[r2SCAN] chalcopyrite magnesium germanium diarsenide: crystal density = 4.16 g/cm^3, decomposition energy ΔEd (compound minus competing phases) = 8 meV per atom, cohesive energy = 3.19 eV/atom
[r2SCAN+rVV10] cubic magnesium cadmium sulfide (Mg3CdS4) in P-43m: crystal density = 2.82 g/cm^3, decomposition energy ΔEd (compound minus competing phases) = 44 meV per atom, cohesive energy = 3.81 eV/atom
[r2SCAN+rVV10] orthorhombic cesium lutetium cadmium telluride (CsLuCdTe3) in Cmcm: crystal density = 6.16 g/cm^3, decomposition energy ΔEd (compound minus competing phases) = -13 meV per atom, cohesive energy = 3.61 eV/atom [observed: density 6.106 g/cm³ (orthorhombic, calculated from X-ray cell)]
[r2SCAN+rVV10] Rb2S2 in P-62m: crystal density = 2.88 g/cm^3, decomposition energy ΔEd (compound minus competing phases) = -33 meV per atom, cohesive energy = 3.06 eV/atom [observed: Rb2S2 (phase not stated): density 2.79 g/cm³]
[r2SCAN] γ-dicalcium germanate: crystal density = 3.56 g/cm^3, decomposition energy ΔEd (compound minus competing phases) = -34 meV per atom, cohesive energy = 5.55 eV/atom [observed: density 3.53 g/cm³ (γ, olivine type)]
[r2SCAN+rVV10] La5Si2Bi2 in Cmce: crystal density = 6.97 g/cm^3, decomposition energy ΔEd (compound minus competing phases) = 16 meV per atom, cohesive energy = 4.96 eV/atom, D(EF) = 0.69 per eV per atom
[r2SCAN+U] orthorhombic cesium vanadium fluoride (Cs2VF6) in Cmcm: crystal density = 4.35 g/cm^3, decomposition energy ΔEd (compound minus competing phases) = -38 meV per atom
[r2SCAN+rVV10] triclinic barium titanium oxide (Ba2Ti11O24) in P1: crystal density = 4.43 g/cm^3, decomposition energy ΔEd (compound minus competing phases) = 34 meV per atom, cohesive energy = 6.82 eV/atom
[r2SCAN] orthorhombic tantalum nickel phosphide (TaNiP2) in Pnma: crystal density = 9.18 g/cm^3, decomposition energy ΔEd (compound minus competing phases) = 8 meV per atom, cohesive energy = 5.59 eV/atom, D(EF) = 0.26 per eV per atom
[r2SCAN] tetragonal Sr2Mn2CuAs2O2 in I-4m2: crystal density = 5.75 g/cm^3, decomposition energy ΔEd (compound minus competing phases) = -27 meV per atom, cohesive energy = 4.42 eV/atom, D(EF) = 0.14 per eV per atom
[r2SCAN] rhombohedral Y2Ni5Zn12 intermetallic in R-3m: crystal density = 7.64 g/cm^3, decomposition energy ΔEd (compound minus competing phases) = 34 meV per atom, cohesive energy = 2.90 eV/atom, D(EF) = 0.51 per eV per atom
[r2SCAN] orthorhombic AlSiCN in Pca21: crystal density = 3.24 g/cm^3, decomposition energy ΔEd (compound minus competing phases) = 59 meV per atom, cohesive energy = 6.07 eV/atom
[r2SCAN+U] triclinic Li2MnV(PO4)2F2 in P-1: crystal density = 3.31 g/cm^3, decomposition energy ΔEd (compound minus competing phases) = 8 meV per atom
[r2SCAN] orthorhombic strontium hafnium nitride (Sr7HfN6) in Pbcn: crystal density = 5.17 g/cm^3, decomposition energy ΔEd (compound minus competing phases) = 25 meV per atom, cohesive energy = 4.37 eV/atom
[r2SCAN+U] LiNiCoF6 in P42nm: crystal density = 4.14 g/cm^3, decomposition energy ΔEd (compound minus competing phases) = -2 meV per atom
[r2SCAN] SrPt(BO3)2 in R-3: crystal density = 5.77 g/cm^3, decomposition energy ΔEd (compound minus competing phases) = 17 meV per atom, cohesive energy = 5.91 eV/atom